Computed values

With optB86b-vdW+SOC, we obtain for the Np₂Se₅(001) surface in #137 (film thickness 5.2 Å) (remark: doubtful: the k-mesh, or the interpolation on it, may be too coarse) a largest local magnetic moment (spin contribution) of 3.244 Bohr magnetons.
With PBEsol, we obtain for Ga₄Ni₃PdLa₂ in #115 an electronic DOS in a window of about ±0.4 eV centered on the Fermi energy of 0.753 states/eV per atom.
Calculations on the NaCsTe(100) surface in #129 (film thickness 10.5 Å) with MVS yield an EA of 0.89 eV.
With PET-OMat-S+D3(BJ) (machine-learned potential), we obtain for ZnAs₂ in #14 a formation energy from the elements of -0.06 eV atom⁻¹. In the lab, ZnAs2 (P21/c) shows a formation enthalpy of -7.6 kcal/mol, or -0.11 eV/atom (298 K).
Calculations on the Ga₂BaGe₂(101̄1) surface in #164 (film thickness 10.0 Å) with PBEsol (remark: doubtful) yield a WF of 3.46 eV.
With r²SCAN, we obtain for Fe substituting for Ni (next to 8 Ni and 5 Si) in IrNi3Si2 in Pmc21 (1 in 12) an electronic DOS in a window of about ±0.4 eV centered on the Fermi energy of 0.323 states/eV per atom, a spin polarization near the Fermi level of -18.42 %, a total spin magnetic moment of the cell of 2.542 Bohr magnetons and a largest local magnetic moment (spin contribution) of 2.527 Bohr magnetons.
With vdW-DF2, we obtain for the CuCo₃Nb₂(110) surface in #40 (film thickness 8.5 Å) (remark: doubtful) a WF of 4.53 eV.
With optPBE-vdW, we obtain for the (110) surface of TlCu3Se2 in C2/m (11.1 Å film) an E_vac − E_VBM of 4.34 eV.
With PBEsol, we obtain for the Zn₄Cu₄Hf(100) surface in #139 (film thickness 8.4 Å) a specific surface energy of 1.63 J m⁻².
With HSE06, we obtain for a neutral Ybᵢ center in BiPdYb in #216 (supercell of 24 atoms) (remark: doubtful) an electronic DOS in a window of about ±0.4 eV centered on the Fermi energy of 0.727 states/eV per atom.
With r²SCAN+rVV10+SOC, we obtain for Ag substituting for Cu in MgCu2SiS4 in Pmn21 (1 in 8) a ΔE_sub of 0.46 eV.
With r²SCAN+SOC, we obtain for a neutral Cuᵢ center in GaCu₂Hf₂ in #127 (supercell of 30 atoms) an electronic DOS in a window of about ±0.4 eV centered on the Fermi energy of 0.533 states/eV per atom.
Calculations on a neutral Vac_O center (site 3 of 3) in MoCaSiO₅ in #15 (supercell of 32 atoms) with HSE03 yield a theoretical energy gap between occupied and unoccupied states of 0.820 eV and a largest local magnetic moment (spin contribution) of 1.208 Bohr magnetons.
Calculations on Ni₃Mg₅O₈ in #166 with TASK yield a largest local magnetic moment (spin contribution) of 1.660 Bohr magnetons.
Calculations on Al₅Cu₃Co in #5 with TM yield an electronic DOS in a window of about ±0.4 eV centered on the Fermi energy of 0.480 states/eV per atom, a spin polarization near the Fermi level of -26.00 % and a largest local magnetic moment (spin contribution) of 1.441 Bohr magnetons.
With r²SCAN+SOC, we obtain for the CuZrHfSi₄(001) surface in #63 (film thickness 9.1 Å) an electronic DOS in a window of about ±0.2 eV centered on the Fermi energy of 0.423 states/eV per atom.
With AM05, we obtain for the AgPd₂Sb(110) surface in #225 (film thickness 11.4 Å) an electronic DOS in a window of about ±0.2 eV centered on the Fermi energy of 0.517 states/eV per atom.
Calculations on the InPdPtY(110) surface in #216 (film thickness 11.8 Å) with rVV10 yield an electronic DOS in a window of about ±0.2 eV centered on the Fermi energy of 0.552 states/eV per atom.
With r²SCAN, we obtain for a neutral Vac_Ta center in Al₂TaTi₅C₄ in #164 (supercell of 48 atoms) an average outward displacement of the defect's nearest neighbors of 0.066 Å and a max. displacement of host atoms of 0.087 Å.
With MS2, we obtain for Ru substituting for Nb in D022 NbAl3 in I4/mmm (1 in 9) (remark: doubtful: it includes the strain energy of another functional's geometry) a ΔE_sub of 0.72 eV.
With LDA, we obtain for a Bi_Sn center in PbCl2-type SnCl₂ (12.5% Bi doping) a total spin magnetic moment of the cell of 1 Bohr magnetons and a largest local magnetic moment (spin contribution) of 0.800 Bohr magnetons.
With MACE-MPA-0 (machine-learned potential), we obtain for Cu2In3GaTe8 in F222 (remark: doubtful: it relaxed to a cell whose proportions differ from the given one's by over 8%) an average volume per atom of 33.0 Å3/atom.
With PET-OMAD-S (machine-learned potential), we obtain for SnHgLa₄AgMg in #47 (remark: doubtful: it relaxed to a cell whose proportions differ from the given one's by over 8%) a formation energy from the elements of -0.54 eV atom⁻¹.
Calculations on Bi₂Ca₁₅Sr₃Te₁₆ in #1 (near pair) with HSE06 yield a theoretical largest E_g near the Fermi energy of 1.220 eV and a theoretical energy gap between occupied and unoccupied states of 1.220 eV.